{"formula": "an isolated pair of neutral B and Os atoms", "case": "lowest electronic state found, relative to the separate atoms", "xc": "scalar-relativistic Hartree-Fock", "remark": "not checked against measurements", "interaction energy (0.2 Å apart) [eV]": 6053.3, "interaction energy (0.25 Å apart) [eV]": 3694.5, "interaction energy (0.3 Å apart) [eV]": 2417.7, "interaction energy (0.35 Å apart) [eV]": 1641.3, "interaction energy (0.4 Å apart) [eV]": 1141.0, "interaction energy (0.45 Å apart) [eV]": 812.4}
{"formula": "aqueous-phase oxidation of SiH₂(OH)-Si(OH)₃ (a model cluster for silicon) by HO₂⁻ at the Si-Si bond", "case": "3 additional explicit water molecules, 1 M etchant, stepwise oxidation, alternative to the lowest pathway found", "xc": "DLPNO-CCSD(T)/CBS//B3LYP-D4 plus ωB97M-V/SMD solvation", "remark": "this method missed its lab check", "Gibbs energy barrier at 25 °C (largest rise from the reactants or any minimum reached first) [kJ/mol]": 34.5}
{"formula": "amorphous In-Ga mixed oxide with a molar In-to-Ga ratio of 1:1", "case": "Ga atom (bonded to 4 O at 1.85 to 1.94 Å), quenched structure 1, no defects", "xc": "r2SCAN", "remark": "such values missed their lab check; a learned potential made the glass; the sign means little, as η is near 1", "quadrupole coupling C_Q of ⁷¹Ga [MHz]": 11.4, "field-gradient asymmetry η": 0.96}
{"formula": "gas-phase electron-impact dissociative ionization e + WOCl₄(C₂H₄) → WOCl₄⁺ + C₂H₄ + 2e", "xc": "r2SCAN-D4//ωB97X-D3(BJ)", "remark": "not checked against measurements", "thermochemical threshold energy at 0 K [eV]": 10.44}
{"formula": "the gas-phase ion-pair formation e⁻ + RuMeF3 → RuMeF2⁺ + F⁻ + e⁻", "xc": "B2GP-PLYP-D3(BJ)//ωB97X-D3(BJ)", "remark": "not checked against measurements; a ground state's spin is unsure", "thermochemical threshold energy at 0 K [eV]": 9.48}
{"formula": "ordinary C–C bond in the vicinity of the interface of SiO₂ with the polar surfaces of 4H-SiC (model 4)", "case": "1.1 Å into the 4H-SiC from interface 1, the Si face, (0001), of 4H-SiC against SiO2, total charge 0, reaction: C-C + HCl → C-Cl + H-C", "xc": "RPBE", "remark": "one path at one site in one model; the end is hardly a minimum; not checked against measurements", "reverse barrier [eV]": 0.00, "reaction energy (final less initial state) [eV]": 4.36}
{"formula": "HZO", "sg": "Pc, monoclinic", "case": "Al atom occupying a Hf lattice site, polar orthorhombic phase, Hf and Zr in alternate (001) planes, charge +1, spin 1, about C1 symmetry, nucleus: O with 2 Hf at 2.09 to 2.19 Å, 1 Zr at 2.23 Å and 1 O at 2.26 Å, 4.97 Å from the atom with the most spin", "xc": "HSE06", "remark": "a lower, rearranged state exists", "principal ¹⁷O hyperfine value (smallest in size) [MHz]": -0.07, "principal ¹⁷O hyperfine value (middle in size) [MHz]": -0.68, "principal ¹⁷O hyperfine value (largest in size) [MHz]": -86.4, "core-polarization part of the isotropic ¹⁷O hyperfine coupling [MHz]": 24.7}
{"formula": "low-density a-InGaZnO₄ (ρ = 5.53 g/cm³)", "case": "Ga atom (neighbours O at 1.80, 1.83, 1.86 and 1.87 Å; nearest metal Zn at 2.92 Å; 2.41 Å from the defect) at interstitial H (charge +1; as a hydroxyl; nearest metals Ga at 2.4 Å, In at 2.7 Å, Ga at 2.8 Å, Zn at 2.9 Å and Ga at 2.9 Å)", "xc": "HSE06 on r2SCAN geometries", "remark": "such values missed their lab check; a learned potential made the glass", "quadrupole coupling C_Q of ⁷¹Ga [MHz]": -17.2, "field-gradient asymmetry η": 0.84}
{"formula": "clean (111) facet of Cu", "case": "reaction RuO4 → RuO3* + O* at a full inhibitor layer of pyrrole (bound by pyrrole → C4H4N* + ½ H2; 4.0 per nm²), less one molecule per cell,, surface cell area 1.48 nm², p = 10 Pa", "xc": "transition-state theory on r2SCAN+rVV10", "remark": "not checked against measurements; a structure isn't fully relaxed; the product can fall back, so it assumes a further step that takes 1 s; with estimated vibrations", "log10 of the net rate per site in s⁻¹, ignoring competing reactions (150 °C)": -7.6, "log10 of the net rate per site in s⁻¹, ignoring competing reactions (250 °C)": -6.0, "log10 of the net rate per site in s⁻¹, ignoring competing reactions (350 °C)": -4.9}
{"formula": "w-aluminum nitride", "case": "Re atom occupying an Al lattice site, lowest-energy configuration for each charge state", "xc": "HSE06", "remark": "not checked against measurements", "change in formation energy at a hydrostatic volume change of -1.5% (charge +1, Fermi level at the valence band top) [meV]": 82, "change in formation energy at a hydrostatic volume change of +1.5% (charge +1, Fermi level at the valence band top) [meV]": -78, "change in formation energy at -2% biaxial strain in the (001) plane (charge +1, Fermi level at the valence band top) [meV]": 174, "change in formation energy at +2% biaxial strain in the (001) plane (charge +1, Fermi level at the valence band top) [meV]": -141, "change in formation energy at -1% strain under uniaxial stress along [100] in the most favourable orientation (charge +1, Fermi level at the valence band top) [meV]": 11, "change in formation energy at +1% strain under uniaxial stress along [100] in the most favourable orientation (charge +1, Fermi level at the valence band top) [meV]": -37}
{"formula": "CpH adsorbed on Ru(0001), with a full layer of H in fcc hollows", "case": "not dissociated, surface concentration 0.99E14 cm-2", "xc": "rev-vdW-DF2", "remark": "not checked against measurements", "adsorption energy (negative if bound) [eV]": -0.45}
{"formula": "gas-phase dissociative ionization e⁻ + BHMe2 → BMe2 + H⁺ + 2 e⁻", "xc": "r2SCAN-D4//ωB97X-D3(BJ)", "remark": "not checked against measurements", "thermochemical threshold energy at 0 K [eV]": 17.79}
{"formula": "amorphous In-Ga-Zn-O (In:Ga:Zn = 5:1:6)", "case": "O atom (bonded to 1 In and 2 Zn at 1.92 to 2.09 Å), quenched structure 1, no defects", "xc": "HSE06 on r2SCAN geometries", "remark": "such values missed their lab check; a learned potential made the glass", "quadrupole coupling C_Q of ¹⁷O [MHz]": 4.20}
{"formula": "methylated a-SiO₂ slab modeling SiOCH, bearing 2.8 Si-CH₃ groups and 1.4 OH groups per nm²", "case": "reaction OH* + nPrCOOH → C4H7O2* + H2O (nPrCOOH = butanoic acid), surface cell area 1.45 nm², p = 10 Pa", "xc": "transition-state theory on r2SCAN+rVV10", "remark": "this method missed its lab check on sticking probabilities; one patch of a glass that a learned potential made; the slab may have a lower form", "log10 of the net rate per site in s⁻¹, ignoring competing reactions (150 °C)": 0.1, "log10 of the net rate per site in s⁻¹, ignoring competing reactions (250 °C)": -0.3, "log10 of the net rate per site in s⁻¹, ignoring competing reactions (350 °C)": -0.5, "log10 of the net rate per site in s⁻¹, ignoring competing reactions (450 °C)": -0.6}
{"formula": "SiO₂/Si(001) structure after nitridation", "case": "O atom (bonded to 2 Si at 1.63 to 1.64 Å with an angle of 152°; 1.6 Å from the defect's centre; 5.5 Å into the amorphous SiO2 from the interface) at a Si dangling bond (backed by three O) (charge 0; spin moment 1 μB; 5.9 Å into the amorphous SiO2 from the interface) in a stack", "xc": "HSE06 ΔSCF", "remark": "atoms' shifts narrowly missed their lab check; one small model of the interface; the mean of any spin-split line", "core-level O 1s binding-energy shift (relative to the mean line inside the amorphous SiO2 without the defect) [eV]": -0.17}
{"formula": "Si(111), with one OH on each top Si atom", "case": "etch step (*Si)3Si(OH) + HF(g) → (*Si)3SiF + H2O(g) (HF replacing OH), in-plane supercell area: 1.15 nm2", "xc": "transition-state theory on r2SCAN+rVV10", "remark": "this method missed its lab check on barriers", "log10 of the rate of crossing the barrier in s⁻¹ (from the gas at 1 Torr, per free site, 250 °C)": 1.1, "log10 of the rate of crossing the barrier in s⁻¹ (from the gas at 1 Torr, per free site, 600 °C)": 1.4, "log10 of the rate constant of crossing the barrier in s⁻¹ (from the adsorbed state, 25 °C)": -1.6, "log10 of the rate constant of crossing the barrier in s⁻¹ (from the adsorbed state, 250 °C)": 4.4, "log10 of the rate constant of crossing the barrier in s⁻¹ (from the adsorbed state, 600 °C)": 7.6}